DFT results

GGA-PBEsol gives In3As2Sb (I-4m2, #119) a bulk modulus of 51 GPa.

LDA+U predicts that CdNiCl4 (C2/m, #12) (-2.4% [010] uniaxial strain) has a net magnetic moment of 0.3 μB/atom.

GGA-PBEsol gives ZrTi3Si8 (Amm2, #38) (-0.8% [010] uniaxial strain) a density of states within about 0.4 eV of the Fermi level of 0.280 states/eV per atom, an energy relative to the unstrained cell of 0.712 meV/atom and a uniaxial stress, positive in tension of -1.790 GPa.

r2SCAN meta-GGA predicts that MoC (Cmcm, #63) has a density of states within about 0.2 eV of the Fermi level of 0.474 states/eV per atom and a mean Fermi velocity of 6.186 10⁵ m/s.